Computed values

With r2SCAN+rVV10, we obtain for Rb$_4$OBr$_2$ (space group I4/mmm) a formation enthalpy of -1.62 eV atom⁻¹.